Computed values

Ag1 In1 S1 Se1 in Cc, monoclinic, vacant sulfur site (Va_S) | DD-RSH-CAM | ε(+2/0) − Ev 0.66 eV | Ec − ε(+2/0) 0.97 eV
Ca0.875Sr0.125V4O9 in P4/n, random alloy | r2SCAN+U | enthalpy of formation -2.7 eV atom⁻¹
orthorhombic strontium bismuth niobium oxide (110), top layer O, then O, Bi and NbO, from the bulk band edges | hybrid DFT (HSE06) | ionisation energy 7.4 eV
Se4 V3 in C2/m, monoclinic, dilute Ga solute | DFT (r2SCAN) (remark: it replaces V) | enthalpy of dissolution per solute atom at saturation 0.67 eV | misfit volume ΔV 5.5 Å³ per solute atom
Al7 Mg5 O16 (001) in P2/m, monoclinic, top layer Mg, then 2 O and MgAl | DFT (r2SCAN) | electron work function 5.4 eV
K2NiO2 in I4/mmm, (001) surface, ending in K over O | r2SCAN+U | outward shift δz of outer K atoms with respect to mid-slab 0.00 Å
Ca3PI3 in I4132, (100) surface, ending in Ca over CaPI3 | r2SCAN+rVV10 | height of occupied surface states above the valence-band maximum (VBM) 0.22 eV | isotropic surface stress f (tensile positive) 0.5 N/m
La1 Se3 Y1 (001) in Pnma, orthorhombic, top layer Y, then Se, from the bulk band edges | hybrid DFT (HSE06) | CBM depth below vacuum 3.9 eV
garnet Y3Al5O12, phosphorus hopping between interstitial positions, 5+ charge state | hybrid DFT (HSE06) | three-dimensional migration energy 3.12 eV
monoclinic zirconium oxide in P21/c, monoclinic, germanium–vacancy defect pair (Ge_Zr–Va_Zr) | hybrid DFT (HSE06) (remark: Ge_Zr–v_Zr(-6) may not be converged; shallow levels aren't counted) | most negative thermodynamically stable charge state -6 e
LaMnIrGe2 in I-4m2, (001) surface, ending in half a plane of La over Ge | DFT (r2SCAN) | isotropic surface stress f (tensile positive) 0.8 N/m
wurtzite gallium(III) nitride, arsenic–iron defect pair (As_N–Fe_Ga) | hybrid DFT (HSE06) | total magnetisation (charge state +2) 3 μB | total magnetisation (charge state +1) 4 μB | total magnetisation (charge state 0) 5 μB | total magnetisation (charge state -1) 4 μB
Cd1 Cu2 Ge1 Se3 Te1 in Cm, monoclinic, lithium at the cadmium position (Li_Cd), under the most favorable growth conditions for the defect | r2SCAN+rVV10 with HSE06 band edges | formation energy (charge 0, Fermi level at VBM) 0.57 eV | formation energy (charge -1, Fermi level at VBM) 0.61 eV
pyrochlore gadolinium ruthenate (110), top layer half a layer of GdRu, then 2 O, from the bulk band edges | DFT (r2SCAN) | ionisation energy 4.3 eV
α-iron tetraphosphide (001), top layer 2 P, then Fe, from the bulk band edges | hybrid DFT (HSE06) | CBM depth below vacuum 3.7 eV
Ca1 Fe4 O6 (001) in Cmcm, orthorhombic, top layer half a layer of O, then Fe, from the bulk band edges | hybrid DFT (HSE06) | CBM depth below vacuum 3.2 eV